Calculated properties

Q: What does r²SCAN give for Ba2Pd6InAl (space group C2/m, monoclinic)?
A: The imaginary part of the interband dielectric function at 3 eV is 10 and the imaginary part of the interband dielectric function at 5 eV is 3.8.

Task: estimate the r²SCAN result for Sr2MgPt4Sb3 (space group P-4m2, tetragonal).
Answer: imaginary part of the interband dielectric function at 3 eV 8.4 and imaginary part of the interband dielectric function at 5 eV 6.3

Q: What does r²SCAN give for V2WMn3 (space group P4/mmm, tetragonal)?
A: The imaginary part of the interband dielectric function at 0.5 eV is 59, the imaginary part of the interband dielectric function at 0.75 eV is 39, the imaginary part of the interband dielectric function at 1 eV is 33, the imaginary part of the interband dielectric function at 1.25 eV is 28, the imaginary part of the interband dielectric function at 1.5 eV is 22 and the imaginary part of the interband dielectric function at 2 eV is 18.

Q: What does r²SCAN give for CoIr2Zn (space group R3m, rhombohedral)?
A: The imaginary part of the interband dielectric function at 3 eV is 14 and the imaginary part of the interband dielectric function at 5 eV is 7.0.

Q: What does r²SCAN give for LaPdGeSi2 (space group I4mm, tetragonal)?
A: The imaginary part of the interband dielectric function at 3 eV is 19 and the imaginary part of the interband dielectric function at 5 eV is 7.0.

Task: estimate the r²SCAN result for AuSc6Se5 (space group C2/m, monoclinic).
Answer: imaginary part of the interband dielectric function at 0.5 eV 41, imaginary part of the interband dielectric function at 0.75 eV 37, imaginary part of the interband dielectric function at 1 eV 30, imaginary part of the interband dielectric function at 1.25 eV 26, imaginary part of the interband dielectric function at 1.5 eV 18 and imaginary part of the interband dielectric function at 2 eV 8.1

Task: estimate the r²SCAN result for BaPt2GaGe (space group P4/nmm).
Answer: imaginary part of the interband dielectric function at 0.5 eV 66, imaginary part of the interband dielectric function at 0.75 eV 40, imaginary part of the interband dielectric function at 1 eV 29, imaginary part of the interband dielectric function at 1.25 eV 25, imaginary part of the interband dielectric function at 1.5 eV 19 and imaginary part of the interband dielectric function at 2 eV 11

Q: What does r²SCAN give for YTi2Ga2 (space group I4/mmm, tetragonal)?
A: The imaginary part of the interband dielectric function at 0.5 eV is 66, the imaginary part of the interband dielectric function at 0.75 eV is 42, the imaginary part of the interband dielectric function at 1 eV is 35, the imaginary part of the interband dielectric function at 1.25 eV is 20, the imaginary part of the interband dielectric function at 1.5 eV is 13 and the imaginary part of the interband dielectric function at 2 eV is 12.

Task: estimate the r²SCAN result for HfRhPdCu (space group F-43m, cubic).
Answer: imaginary part of the interband dielectric function at 0.5 eV 55, imaginary part of the interband dielectric function at 0.75 eV 34, imaginary part of the interband dielectric function at 1 eV 32, imaginary part of the interband dielectric function at 1.25 eV 29, imaginary part of the interband dielectric function at 1.5 eV 22 and imaginary part of the interband dielectric function at 2 eV 16

Q: What does r²SCAN give for CaHfRh4Si4 (space group P4/mmm, tetragonal)?
A: The imaginary part of the interband dielectric function at 0.5 eV is 68, the imaginary part of the interband dielectric function at 0.75 eV is 62, the imaginary part of the interband dielectric function at 1 eV is 32, the imaginary part of the interband dielectric function at 1.25 eV is 28, the imaginary part of the interband dielectric function at 1.5 eV is 22 and the imaginary part of the interband dielectric function at 2 eV is 17.

Q: What does r²SCAN give for Sc2Rh5SnB2 (space group P4/mbm, tetragonal)?
A: The imaginary part of the interband dielectric function at 0.5 eV is 45, the imaginary part of the interband dielectric function at 0.75 eV is 36, the imaginary part of the interband dielectric function at 1 eV is 30, the imaginary part of the interband dielectric function at 1.25 eV is 23, the imaginary part of the interband dielectric function at 1.5 eV is 22 and the imaginary part of the interband dielectric function at 2 eV is 20.

Q: What does r²SCAN+rVV10 give for Y4GeTe4 (space group C2/m, monoclinic)?
A: The imaginary part of the interband dielectric function at 3 eV is 8.5 and the imaginary part of the interband dielectric function at 5 eV is 9.6.

Task: estimate the r²SCAN+rVV10 result for tetragonal InTe (space group I4/mcm).
Answer: imaginary part of the interband dielectric function at 0.5 eV 0.03, imaginary part of the interband dielectric function at 0.75 eV 0.08, imaginary part of the interband dielectric function at 1 eV 0.53, imaginary part of the interband dielectric function at 1.25 eV 1.9, imaginary part of the interband dielectric function at 1.5 eV 3.9 and imaginary part of the interband dielectric function at 2 eV 5.8

Q: What does r²SCAN give for Mg3Ag3Ga2 (space group P-62m, hexagonal)?
A: The imaginary part of the interband dielectric function at 0.5 eV is 67, the imaginary part of the interband dielectric function at 0.75 eV is 43, the imaginary part of the interband dielectric function at 1 eV is 30, the imaginary part of the interband dielectric function at 1.25 eV is 32, the imaginary part of the interband dielectric function at 1.5 eV is 42 and the imaginary part of the interband dielectric function at 2 eV is 23.

Q: What does r²SCAN give for Sc2Pt4GaAl (space group Amm2)?
A: The imaginary part of the interband dielectric function at 3 eV is 11 and the imaginary part of the interband dielectric function at 5 eV is 10.

Task: estimate the r²SCAN result for Sr2Zn7Ga (space group P-4m2).
Answer: imaginary part of the interband dielectric function at 3 eV 6.0 and imaginary part of the interband dielectric function at 5 eV 4.4